Compound & Symmetry & System & Method & Remark & Result \\
\hline
an interstitial H2 molecule in amorphous Ga-Zn oxide (Ga:Zn = 1:5) & - & mean over sites beside voids & HISS & a learned potential made the glass; not checked against measurements & lowest single-hop barrier (charge 0, from H2 to one H on metal and a hydroxyl) 0.62 eV; lowest single-hop barrier (charge 0, H2 moves to another place) 0.83 eV \\
amorphous InGaZnO4 (cooled at 3 K/ps) & - & O atom (bonded to 2 In and 1 Ga at 1.82 to 2.18 Å), defect-free, quenched sample 7 & r²SCAN with semicore states & such values missed their lab check; a learned potential made the glass & quadrupole coupling C_Q of ¹⁷O 4.35 MHz \\
AlN(0001), with NH2 on three in four of the top Al atoms and NH3 on the rest & - & reaction N-H* + Ru(cymene)(chd) → N-Ru(cymene)(chd·H)* (Ru(cymene)(chd) = (1,3-cyclohexadiene)(p-cymene)ruthenium), 1.00 nm² cell, gas at 10 Pa & transition-state theory on HSE06-D3(BJ)//r²SCAN+rVV10 & r2SCAN+rVV10 missed its lab check on sticking probabilities; a higher saddle may lie on the way; a lower path may exist; crowded by its periodic images; includes a surface proton's move; the polar slab has an unscreened field & log10 of the reverse rate constant in s⁻¹ (250 °C) 6.0 \\
trisilylamine adsorbed on bare Mo(110) & - & coverage 0.89 per nm², reacted: split into Si3NH7 (on Mo) and 2 × H (on Mo), 2 Si-H bonds opened & vdW-DF2 & the same calculation in r2SCAN+rVV10 missed its lab check; other products may be lower & reactive adsorption energy from the gas (negative if exothermic) -3.02 eV \\
reaction NbBr5(g) + Si2Cl6(g) + 11/2 H2(g) → NbSi2(s) + 5 HBr(g) + 6 HCl(g) & - & - & RPBE//rev-vdW-DF2 & this method missed its lab check, putting depositions too far uphill & electronic reaction energy 5.84 eV; reaction free energy with each gas at 1 bar (200 °C) 3.24 eV; reaction free energy with each gas at 1 bar (300 °C) 2.72 eV; reaction free energy with each gas at 1 bar (400 °C) 2.21 eV \\
wurtzite ZnO with Li on 25% of the cation sites and Ga on 25% of the cation sites & - & stress-free, one quasi-random Zn24Li12Ga12O48 cell, single domain & DFT (r2SCAN) & the same calculation in r2SCAN+rVV10 missed its lab check & piezoelectric constant d33 11.9 pm/V; piezoelectric constant d31 -5.6 pm/V; piezoelectric constant d15 -12.1 pm/V; piezoelectric constant d33,f of a clamped film (along c) 7.02 pm/V \\
ZrB$_2$ & P6/mmm & interstitial Mo ($\mathrm{Mo_{i}}$) diffusion & optB86b-vdW on r²SCAN geometries & not checked against measurements; may not be converged with the cell's size & solution energy at the highest saddle (against bulk Mo) 13.59 eV \\
elementary step CH$_2$CH* + * → CH$_2$* + CH* on Ni(111) & - & - & harmonic transition-state theory on r²SCAN+rVV10//rev-vdW-DF2 & the same calculation in rev-vdW-DF2 missed its lab check on barriers & log10 of the forward rate constant in s⁻¹ (200 °C) 4.3; log10 of the forward rate constant in s⁻¹ (300 °C) 5.8; log10 of the forward rate constant in s⁻¹ (400 °C) 6.9; log10 of the backward rate constant in s⁻¹ (300 °C, per site at unit coverages) 6.5 \\
gas-phase dissociative electron attachment e⁻ + RuCpCl(CO)2 → RuCpCl(CO)⁻ + CO & - & - & ωB97M-V//ωB97X-D3(BJ) & not checked against measurements & thermochemical threshold energy at 0 K -0.31 eV \\
Al$_2$O$_3$ film on the Al$_{0.25}$Ga$_{0.75}$N(0001) substrate & - & N vacancy (charge +1; 1.5 Å into the Al0.25Ga0.75N from the interface at the Ga face (0001) of Al0.25Ga0.75N; nearest its centre are O at 0.1 Å, Al at 1.9 Å and Ga at 2.0 Å) in a stack & PBEsol on HSE06 geometries & atoms' shifts narrowly missed their lab check; one small model of the interface; the glass has partly ordered; includes a wider rearrangement of the stack; atoms move off their sites & initial-state N 1s binding-energy shift caused by the defect (one atom 3.3 Å from the defect's centre) -0.11 eV; initial-state Ga 2p binding-energy shift caused by the defect (one atom 3.7 Å from the defect's centre) 0.11 eV \\
Σ53 (6-41)[11-2] symmetric tilt grain boundary in CsCl-type RhAl & - & - & DFT (r2SCAN) & not checked against measurements & work of separation 2.82 J/m² \\
a-InGaZnO (In:Ga:Zn = 2:1:1) & - & O atom (bonded to 3 In and 1 Zn at 2.02 to 2.52 Å), melt-quench model no. 2, without defects & r²SCAN with semicore states & such values missed their lab check; a learned potential made the glass & quadrupole coupling C_Q of ¹⁷O 3.28 MHz \\
gaseous isopropoxodimethylaluminium (AlMe2(OiPr)) & - & Al atom (bonded to O and 2 C), isolated molecule & r²SCAN ΔSCF on r²SCAN+rVV10 geometries & its lab check passed, but lacked some of these elements; its calibration, in a metal, may not carry over & core-level Al 2p3/2 binding energy (from the vacuum level, calibrated to one measured line) 79.44 eV \\
β-Si$_3$N$_4$ & - & $\mathrm{Sb_{Si}}$ center, net magnetization 0 μB (q = +1), 1 μB (q = 0) & HSE06 + one-dimensional multiphonon theory & one charge is never the lowest (negative U); such values missed their lab check badly, and real capture can be far faster & direct multiphonon capture cross-section at 300 K (hole capture at charge 0) 4.3e-23 cm²; direct multiphonon capture cross-section at 150 K (hole capture at charge 0) 9.9e-24 cm²; direct multiphonon capture cross-section at 450 K (hole capture at charge 0) 2.7e-22 cm²; direct multiphonon capture coefficient at 300 K (hole capture at charge 0) 5e-16 cm³/s; activation energy of the capture cross-section near 300 K (hole capture at charge 0) 0.09 eV \\
Ta & Im-3m & $\mathrm{Sb_{Ta}}$ center & LAK + defect scattering theory & - & residual resistivity in the dilute limit 7.67 μΩ cm per at.% \\
gaseous CuH & - & name: copper monohydride & binary-encounter-Bethe (BEB) theory on Hartree-Fock orbitals with an ωB97M-V threshold & not checked against measurements; Hartree-Fock's electronic state may differ from DFT's & total electron-impact ionization cross section at 70 eV 3.74 Å²; total electron-impact ionization cross section at 100 eV 3.83 Å²; total electron-impact ionization cross section at 200 eV 3.53 Å²; total electron-impact ionization cross section at 500 eV 2.50 Å²; total electron-impact ionization cross section at 1000 eV 1.68 Å² \\
Si3Ge (P-4m2) with B on 3.12% of the Ge sites (3.8×10²⁰ cm⁻³) & - & ordered alloy, periodic array of neutral dopants, at the undoped r2SCAN lattice, no spin-orbit coupling & TASK on r²SCAN geometries & the same calculation in HSE06 missed its lab check & calculated change in the band gap on doping (between the host-like band edges) 0.003 eV \\
Ru(0001) (clean surface) & - & reaction Mo(NtBu)2(NMe2)2 → Mo(NtBu)2(NMe2)* + NMe2* (Mo(NtBu)2(NMe2)2 = bis(tert-butylimido)bis(dimethylamido)molybdenum), 1.57 nm² surface unit cell & rev-vdW-DF2//r²SCAN+rVV10 & not checked against measurements & reaction energy (from the separated reactants to the adsorbed products) -3.94 eV \\
aqueous reaction of [Ag(H$_2$O)$_4$]⁺ with NH$_2$OH to form [Ag(NH$_2$OH)(H$_2$O)$_2$]⁺ and 2 H$_2$O & - & ligand, in any protonation state: hydroxylamine & PBE0-D3(BJ)/SMD//B3LYP-D4 with 12 explicit outer waters & the same calculation in ωB97M-V/SMD missed its lab check; the method's mean absolute error on like measurements is 2.2 log units & log10 of the binding constant at 25 °C 2.5 \\
amorphous In-Ga oxide (In:Ga = 1:2) & - & O atom (bonded to 3 Ga; 2.44 Å from the defect) at an O vacancy holding one H (charge +1; as H on metal; the missing O was bonded to 2 In and 2 Ga; nearest metals Ga at 1.8 Å, Ga at 2.2 Å, In at 2.3 Å, In at 2.7 Å and Ga at 3.5 Å) & LAK on r²SCAN geometries & such values missed their lab check; a learned potential made the glass; includes a lasting rearrangement of the glass & quadrupole coupling C_Q of ¹⁷O 3.04 MHz \\
MoSi$_2$ & I4/mmm & freestanding 1.13-nm-thick (110)-oriented thin film, 5 atomic planes, ordered array of 5.6 O adatoms per nm² on the upper surface & PBEsol on rescaled r²SCAN geometries & this method missed its lab check on elements' work functions & work function (mean of the top and bottom faces) 4.47 eV \\
rocksalt-structured ZnO with 8.33% of its cation sites taken by Li and 8.33% by Ga & - & zero external stress, random alloy modelled by one Zn$_{40}$Li$_4$Ga$_4$O$_{48}$ SQS & DFT (r2SCAN) & the same calculation in r2SCAN+rVV10 missed its lab check & energy relative to the wurtzite phase 138.8 meV per formula unit \\
gas-phase oxidative addition Rh(EtCp) + H2 → RhH2(EtCp) & - & - & ωB97X-D3(BJ) & - & H-H distance (broken bond, in the product) 1.84 Å; H-H Mayer bond order (broken bond, in the product) 0.04; Rh-H distance (new bond in the product) 1.56 Å; Rh-H Mayer bond order (new bond in the product) 0.89; Hirshfeld charge on the Rh in the product 0.24 e \\
2H-MoS2 & P63/mmc & O on S's site next to P on S's site, 2H polytype, at the measured lattice, charge -1, atom: O with 3 Mo at 2.06 Å, part of the defect & PBEsol ΔSCF on r²SCAN geometries & such values missed their lab check & core-level O 1s binding-energy shift (relative to O on S's site at charge 0) -0.46 eV \\